Task: estimate the hybrid DFT (HSE06) result for the V-Ti-Re compound V9Ti2Re (Cmmm).
Answer: enthalpy of formation -0.07 eV per atom

Task: estimate the DFT (PBEsol) result for the Nb-Au compound Nb3Au (Pm-3n).
Answer: mean density of states in a window of roughly ±0.4 eV centred on EF 1.154 states/eV per atom

Task: estimate the r2SCAN+SOC result for double perovskite Ba2HoSbO6 (remark: not the ground state).
Answer: highest spin magnetic moment among all atomic sites 3.811 μB and largest single-atom μ_orb (magnitude) 2.685 μB

Task: estimate the r2SCAN+D3(BJ) result for VF2Cl2 (P2/c) (at a pressure of 6 GPa) (remark: doubtful: two programs disagree under rVV10).
Answer: b 7.180 angstrom, shortest bond length from F to its first coordination sphere 1.860 angstrom and maximum first-shell bond length around fluorine 1.860 angstrom

Q: What does MACE-MPA-0 (machine-learned potential) give for the Mg-Y-Mn compound Mg3Y2Mn (P4/mmm)?
A: The bulk modulus B is 39 GPa.

Q: What does DFT (PBEsol) give for AgAlTe2 (silver aluminum telluride) (R-3m)?
A: The second-order elastic constant C11 is 62.94 GPa, the second-order elastic constant C12 is 22.69 GPa, the second-order elastic constant C13 is 26.08 GPa, the second-order elastic constant C33 is 181.0 GPa and the second-order elastic constant C44 is 0.70 GPa.

Q: What does DFT (LDA) give for chalcopyrite ZnGeSb2 (I-42d) (+3% (001) biaxial strain)?
A: The volume per atom is 28.1 Å³/atom.

Q: What does DFT (r2SCAN) give for Cs3FI2 (P-3m1)?
A: The harmonic mean of the directional hole effective masses is 1.543 m_e.